{"formula": "lithium niobium oxide (Li2Nb4O11)", "sg": "C2/c, monoclinic", "xc": "DFT-r2SCAN", "elastic tensor component C11 [GPa]": 170, "elastic tensor component C12 [GPa]": 160, "elastic tensor component C13 [GPa]": 87.0, "elastic tensor component C22 [GPa]": 281, "elastic tensor component C23 [GPa]": 81.1, "elastic tensor component C33 [GPa]": 271}
{"formula": "Sc-Hf-Sn compound ScHfSn4", "sg": "Amm2, orthorhombic", "xc": "DFT-r2SCAN", "elastic tensor component C11 [GPa]": 149, "elastic tensor component C12 [GPa]": 75.0, "elastic tensor component C13 [GPa]": 47.2, "elastic tensor component C22 [GPa]": 132, "elastic tensor component C23 [GPa]": 46.4, "elastic tensor component C33 [GPa]": 113}
{"formula": "Mg-Pt-In compound MgPt2In2", "sg": "Pmmn, orthorhombic", "xc": "DFT-r2SCAN", "elastic tensor component C44 [GPa]": 42.9, "elastic tensor component C55 [GPa]": 49.3, "elastic tensor component C66 [GPa]": 5.6}
{"formula": "Ca-Zn-In compound Ca3Zn2In", "sg": "P4/mmm, tetragonal", "xc": "DFT-r2SCAN", "elastic tensor component C11 [GPa]": 55.0, "elastic tensor component C12 [GPa]": 27.5, "elastic tensor component C13 [GPa]": 28.3, "elastic tensor component C33 [GPa]": 57.1, "elastic tensor component C44 [GPa]": 37.0, "elastic tensor component C66 [GPa]": 36.2}
{"formula": "manganese rhodium arsenide (Mn4Rh2As3)", "sg": "Amm2, orthorhombic", "xc": "DFT-r2SCAN", "elastic tensor component C44 [GPa]": 42.4, "elastic tensor component C55 [GPa]": 41.1, "elastic tensor component C66 [GPa]": 46.7}
{"formula": "Sr-Ga-Sn compound SrGa2Sn2", "sg": "I4/mmm, tetragonal", "xc": "DFT-r2SCAN", "elastic tensor component C11 [GPa]": 60.7, "elastic tensor component C12 [GPa]": 58.5, "elastic tensor component C13 [GPa]": 30.5, "elastic tensor component C33 [GPa]": 85.9, "elastic tensor component C44 [GPa]": 26.7, "elastic tensor component C66 [GPa]": 4.6}
{"formula": "silver(II) fluorosulfate", "sg": "P-1, triclinic", "xc": "r2SCAN+rVV10", "elastic tensor component C45 [GPa]": 1.5, "elastic tensor component C46 [GPa]": -1.1, "elastic tensor component C56 [GPa]": 4.6}
{"formula": "strontium magnesium zinc oxide (SrMgZn2O4)", "sg": "I-42m, tetragonal", "xc": "DFT-r2SCAN", "elastic tensor component C11 [GPa]": 247, "elastic tensor component C12 [GPa]": 101, "elastic tensor component C13 [GPa]": 91.3, "elastic tensor component C33 [GPa]": 81.3, "elastic tensor component C44 [GPa]": 46.4, "elastic tensor component C66 [GPa]": 34.8}